{"formula": "Hg3CdS2Se2", "sg": "#166", "xc": "MACE-MPA-0 (machine-learned potential)", "minimum optical phonon frequency ω_min at the Γ point (imaginary modes negative) [cm^-1]": -87.71}
{"formula": "AuI", "sg": "#63", "xc": "RS-DDH", "calculated band gap [eV]": 2.5}
{"formula": "C2H12Ga2N2", "sg": "#14", "case": "shear strain of +0.75% between the [001] and [010] directions", "xc": "HSE06+D3", "calculated band gap [eV]": 6.1}
{"formula": "HfVMo2N4", "sg": "#156", "xc": "SevenNet-0 (machine-learned potential)", "volume [Å³ per atom]": 10}
{"formula": "InBAs2", "sg": "P3m1", "xc": "r2SCAN", "density ρ [g cm⁻³]": 5.537, "mean nearest-neighbor separation [Å]": 2.276, "cell length a [Å]": 3.815, "lattice constant c [Å]": 13.11, "d_avg (As site to first-shell neighbours) [Å]": 2.340}
{"formula": "K5CuO2Te", "sg": "P4/mmm", "xc": "SevenNet-0 (machine-learned potential)", "polycrystalline shear modulus in the Voigt-Reuss-Hill approximation [GPa]": 8.53, "isotropic Young's modulus in the Voigt–Reuss–Hill (VRH) scheme [GPa]": 22.40, "C11 [GPa]": 35.72, "C12 [GPa]": 9.71, "C13 [GPa]": 11.42, "C33 [GPa]": 44.66}
{"formula": "HfTi2Zn3", "sg": "#123", "xc": "SOGGA11", "volume [Å³ per atom]": 17}
{"formula": "Na4CdAs2", "sg": "#166", "case": "+2.4% biaxial strain in (0001), no Poisson relaxation", "xc": "optB88-vdW", "remark": "doubtful: the differences between the cells may be largely numerical noise or rounding", "electron effective mass [mₑ]": 0.14}